compound; case; functional; remark; result
interstitial La in OH-containing a-SiO₂ at one OH group per six Si; average of the lowest-energy sites of the cells; r²SCAN; "not checked against measurements; the glass is a bond-switching model"; "charge-state transition level (3+/1+) referenced to the VBM 1.58 eV; charge-state transition level (1+/0) referenced to the VBM 5.71 eV"
isolated neutral Zn–Nb atom pair; lowest-energy spin-unrestricted solution found; scalar-relativistic CCSD(T); unlike r2SCAN's; 2M_S at R = 1.4 Å 3
heavily Al-doped Si₃Ge (P-4m2) with 2.08% substitution on the Ge sublattice (2.5×10²⁰ cm⁻³); ordered-alloy model without spin-orbit coupling, periodic arrangement of neutral dopant atoms, undoped bulk r2SCAN cell dimensions; LAK on r²SCAN geometries; the same calculation in HSE06 missed its lab check; "calculated band gap change of the undoped host at the same hole concentration in a jellium background 0.005 eV; Drude effective mass of the pure host with as many valence-band holes on a homogeneous negative background 0.331 m_0; unscreened plasma frequency ħω_p (undoped host, same hole density, compensating jellium) 1.02 eV"
Mo thermal ALD on Mo(110) (precursor: Mo(C6H5C2H5)2, reactant: HCOOH); doses: 10 Pa for 2 s then 100 Pa for 10 s, with 5 s purges, PhEt: ethylbenzene; a mean-field microkinetic model on rev-vdW-DF2 (worse than guessing on published processes); "this model missed its lab check; the model has no sink for the precursor's carbon, so any that stays limits growth; saturation is unsure, as dense layers rebuild the surface; no growth of Mo, with solid MoO2 favoured; that may be false, as this functional puts deposition too far uphill"; "net Mo deposition per ALD cycle at 100 °C 0.00 atoms/nm²; net Mo deposition per ALD cycle at 200 °C 0.00 atoms/nm²"